First-principles data

gallium nitride, nearest-neighbor Li_Ga–Mn_Ga pair, charge -2, Cs symmetry, local vibrational mode: the 7th highest of 8, in a phonon gap by r²SCAN (remark: its lab check passed, but had no case like this) => Δω_harm (⁷Li → ⁶Li at the defect) 9.3 1/cm, change in harmonic vibrational frequency upon ¹⁵N labeling of one ¹⁴N located 2.03 Å from the Li of the defect -3.0 1/cm
4H-silicon carbide, nearest-neighbor P_Si–Ti_Si pair, 4H polytype, charge 0, C1 symmetry, local vibrational mode: the only one, mostly of atoms other than the defect's P, in a phonon gap by r²SCAN (remark: its lab check passed, but had no case like this) => ¹²C→¹³C isotope shift of the harmonic frequency for one C atom 1.76 Å from the defect's P -17.2 1/cm
monoclinic zirconia, nearest-neighbor C_O–Ga_Zr pair, charge +3, at a 3-fold site of O, C1 symmetry, local vibrational mode: the highest of 3, an asymmetric O-C-O stretch by r²SCAN (remark: its lab check passed, but had no case like this) => harmonic isotopic shift Δν relative to ¹²C on ¹³C labeling of the defect's C atom -38.1 1/cm
aluminum arsenide, nearest-neighbor C_As–O_As pair, charge 0, Cs symmetry, local vibrational mode: the 8th highest of 12 found about its light atoms, in a phonon gap by r²SCAN (remark: its lab check passed, but had no case like this; further local modes may be missing) => harmonic isotopic shift Δν relative to ¹²C on ¹³C labeling of the defect's C atom -1.0 1/cm
α-quartz germanium dioxide (space group P3121), nearest-neighbor Hf_Ge–Si_Ge pair, charge 0, C1 symmetry, local vibrational mode: the highest of 9 by r²SCAN (remark: its lab check passed, but had no case like this; may lie within the host's longitudinal optical band) => Δω_harm (²⁸Si→³⁰Si at defect Si) -9.0 1/cm, change in harmonic vibrational frequency on ¹⁸O labelling of one ¹⁶O lying 1.62 Å from the Si of the defect -8.2 1/cm
indium phosphide, nearest-neighbor O_P–Si_In pair, charge 0, Cs symmetry, local vibrational mode: the highest of 8, mainly a stretch of Si-O by r²SCAN => Δω_harm (¹⁶O → ¹⁸O at the defect O) -31.4 1/cm, Δω_harm (²⁸Si→³⁰Si at defect Si) -10.8 1/cm
cubic Y2O3 (space group Ia-3), Si on Y's site next to a vacancy of O, charge +2, C1 symmetry, local vibrational mode: the highest of 4 by r²SCAN (remark: its lab check passed, but had no case like this) => Δω_harm (²⁸Si→³⁰Si at defect Si) -11.5 1/cm
cubic boron arsenide, nearest-neighbor C_As–C_As pair, charge 0, Cs symmetry, local vibrational mode: the 6th highest of 12 found about its light atoms, in a phonon gap by r²SCAN (remark: its lab check passed, but had no case like this; the structure may be metastable in r2SCAN; a nearby empty level may soften the modes too much; further local modes may be missing) => Δω_harm (¹²C→¹³C at both defect C atoms) -3.4 1/cm, isotopic shift of the harmonic frequency on replacing ¹¹B with ¹⁰B at one site 1.59 Å from the C atom of the defect 9.7 1/cm
2H-tungsten diselenide, nearest-neighbor N_Se–V_Se pair, 2H polytype, at the measured lattice, charge -1, C1 symmetry, local vibrational mode: the 2nd highest of 4 by r²SCAN (remark: the ground state's spin is unsure) => isotopic shift in harmonic frequency on replacing the defect's ¹⁴N with ¹⁵N -18.9 1/cm
bixbyite In2O3 (space group Ia-3), Zr on In's site next to interstitial O, charge -1, C1 symmetry, local vibrational mode: the highest of 5 by r²SCAN (remark: its lab check passed, but had no case like this) => Δω_harm (¹⁶O → ¹⁸O at the defect O) -12.1 1/cm, change in harmonic vibrational wavenumber when one ¹⁶O located 2.50 Å from the defect's oxygen is replaced by ¹⁸O -10.3 1/cm
germanium, nearest-neighbor C_Ge–Sn_Ge pair, at the measured lattice, charge 0, C3v symmetry, local vibrational mode: the 2nd highest of 2 by r²SCAN => harmonic isotopic shift Δν relative to ¹²C on ¹³C labeling of the defect's C atom -19.4 1/cm